{"compound": "decomposition of adsorbed Al(CH₃)₂Cl₂ to adsorbed Al(CH₃)Cl₂ and adsorbed CH₃ on Al/Ni-terminated NiAl(110)", "method": "harmonic transition-state theory on RPBE//rev-vdW-DF2", "remark": "an earlier saddle may be higher; only an estimate, as no saddle converged", "lg(k_fwd/s⁻¹) at 200 °C": 3.1, "lg(k_fwd/s⁻¹) at 300 °C": 4.6, "lg(k_fwd/s⁻¹) at 400 °C": 5.7, "log10 of the reverse rate coefficient in s⁻¹ per surface site at 300 °C, for unit coverages of the reacting species": 5.9}
{"compound": "bilayer of H-WSTe (S-W-Te from the bottom) on MoSe2 sliding from AbA BaB to AbA CbC stacking", "system": "sites labeled bottom to top, uppercase for anions and lowercase for cations, strained to the same lattice parameter", "method": "rev-vdW-DF2", "remark": "not checked against measurements; sensitive to the choice of valence shells", "layer-layer binding energy in the AbA BaB registry [meV Å⁻²]": 22.42, "activation energy for sliding away from AbA BaB stacking [meV per unit cell]": 20.35, "E_barrier/area for interlayer sliding from AbA BaB [meV Å⁻²]": 2.132, "activation barrier E_a along the sliding path from AbA CbC stacking [meV per unit cell]": 9.81, "interlayer τ_max (sliding from AbA BaB) [MPa]": 486}
{"compound": "freestanding HfO₂ membrane with (101) faces and 6 cation layers, derived from the tetragonal P42/nmc polymorph", "system": "indices based on a 3.6 × 3.6 × 5.2 Å unit cell, bare surfaces", "method": "r²SCAN+rVV10", "remark": "not checked against measurements", "cation interlayer distance d_1,2, counted from the surface and averaged over the two sides of the slab [Å]": 2.876, "cation interlayer distance d_2,3, counted from the surface and averaged over the two sides of the slab [Å]": 2.924, "cation interlayer distance d_3,4, counted from the surface and averaged over the two sides of the slab [Å]": 2.925}
{"compound": "gas-phase reaction SiBr(NMe2)3 → Si(NMe2)3 + Br", "method": "r²SCAN-D4//PBE0-D3(BJ)", "BDE at 298 K [kJ mol⁻¹]": 409.7}
{"compound": "Ga-Zn-O in the amorphous phase (Ga:Zn at. ratio 1:1)", "system": "O atom (bonded to 2 Ga and 1 Zn; 1.76 Å from the defect) at interstitial H (charge -1; as a hydroxyl; nearest metals Ga at 2.4 Å, Ga at 2.5 Å, Zn at 2.5 Å, Ga at 2.7 Å and Ga at 2.9 Å)", "method": "r²SCAN", "remark": "not checked against measurements; a learned potential made the glass; metals trap two of the electrons, and in HSE06 such forms are almost never as stable as charge +1; includes a lasting rearrangement of the glass; without the cell's charged background, about 0.2 eV higher per unit of positive charge; with the core hole its sign may differ", "ΔE_B(O 1s, initial state) with respect to the pristine-film O average [eV]": 0.21, "change in the atom's initial-state O 1s binding energy on introducing the defect [eV]": 0.21}
{"compound": "Se vacancy with added 2 H near the interface of amorphous HfO2 on monolayer WSe2", "system": "1.6 Å from interface 1 in monolayer WSe₂", "method": "HSE06+D3(BJ)", "remark": "one site in one model; this method missed its lab check", "Fermi contact coupling of 183W at the atom carrying the most spin, charge state -3 [MHz]": -37.5}
{"compound": "SiHCl₃ adsorbed on the α-quartz SiO₂ (0001) surface (9.7 geminal silanols nm⁻²)", "system": "associative (non-dissociative) adsorption at 0.70 nm⁻²", "method": "RPBE-D3//r²SCAN+rVV10", "remark": "the same calculation in r2SCAN+rVV10 missed its lab check", "adsorption energy (negative if bound) [eV]": -0.30}
{"compound": "interstitial H near the a-HfO₂/a-InGaZn₄O₇ interface", "system": "within amorphous InGaZn₄O₇, 0.5 Å off interface 2, attached to 1 O in charge state q = +1, to 2 Zn in charge state q = -1", "method": "TASK", "remark": "one site in one model; shallow levels aren't counted", "stable charge state q for any E_F in the a-InGaZn₄O₇ gap [e]": 1}
{"compound": "gaseous Ge(C5Me5)2", "method": "ωB97M-V//PBE0-D3(BJ)", "spin multiplicity of the lowest-energy spin state": 1}
{"compound": "bare W(110)", "system": "reaction Hf(NMe2)4 → Hf(NMe2)3* + NMe2* (Hf(NMe2)4 = tetrakis(dimethylamido)hafnium), 1.13 nm² cell", "method": "RPBE//r²SCAN+rVV10", "remark": "not checked against measurements", "reaction energy with the products still adsorbed, referenced to the separated reactants [eV]": -0.40}
{"compound": "β-phase Si₃N₄(0001) with 6.0 nm⁻² NH₂ and 6.0 nm⁻² NH, with 6.0 nm⁻² NH₂ exchanged for Br", "system": "reaction NH2(surface) + 1/2 Br2(g) → Br(surface) + 1/2 N2(g) + H2(g), surface unit cell of 1.50 nm²", "method": "r²SCAN+rVV10", "remark": "not checked against measurements", "average reaction energy from zero to this coverage [eV]": 0.18}
{"compound": "N2O adsorbed on Si0.5Ge0.5(100)-(2×1), with one H on each dimer atom", "system": "coverage 0.82 per nm², intact", "method": "ωB97M-V//r²SCAN+rVV10", "remark": "not checked against measurements; one random arrangement of the alloy; at best metastable, as a reacted form is lower in r2SCAN+rVV10", "adsorption energy (negative if bound) [eV]": -0.22}
{"compound": "gas-phase dissociative ionization e⁻ + Al(nPr)Cl2 → AlCl2⁺ + nPr + 2 e⁻", "method": "PBE0-D3(BJ)//ωB97X-D3(BJ)", "remark": "not checked against measurements", "thermochemical onset at 0 K [eV]": 11.16}
{"compound": "wurtzite Al₀.₆₇Sc₀.₃₃N(0001) capacitor with B-terminated TiB₂(0001) electrodes under short-circuit boundary conditions", "system": "8 cation layers thick, ordered alloy with zigzag minority-cation chains, AlB₂-type TiB₂ strained to match the film, abrupt interfaces, single domain", "method": "RPBE on r²SCAN+rVV10 geometries", "remark": "the same calculation in HSE06 missed its lab check; the electrode is strained by up to 6.8%; an electrode reconstructed", "n-type Schottky barrier with polarisation pointing away from the interface [eV]": 1.15, "φ_Bn at the interface where P points from the film into the electrode [eV]": 2.48, "p-type Schottky barrier with polarisation pointing away from the interface [eV]": 2.01, "p-type Schottky barrier with polarisation pointing towards the interface [eV]": 0.68}
{"compound": "In-Ga-Zn oxide (amorphous, 5:1:6 metal atomic ratio)", "system": "O atom (bonded to 1 In, 1 Ga and 2 Zn; 2.95 Å from the defect) at interstitial H (charge +1; as a hydroxyl; nearest metals Zn at 2.5 Å, Zn at 2.6 Å, In at 2.7 Å, In at 3.0 Å and Zn at 3.3 Å)", "method": "LAK on r²SCAN geometries", "remark": "such values missed their lab check; a learned potential made the glass", "C_Q (e²qQ/h) of ¹⁷O [MHz]": -1.21}
{"compound": "silver at the coincidence-lattice interface between the (111) face of Cu and the (0001) face of Ti", "system": "Γ = 1/0.66 atoms/nm², 4:3 interface supercell, twisted by 30°, Ti lattice strained -0.6% and -0.6%", "method": "r²SCAN", "remark": "this method missed its lab check; an idealized interface, with no sites tried inside the Ti; the conductor would break within itself first", "solute-induced change in the work of separation per solute atom in the Rice-Wang model, solute on the Ti side after fracture (negative = embrittling) [eV]": -0.48, "change in ideal work of separation per area, solute remaining on the Ti surface [J m-2]": -0.12}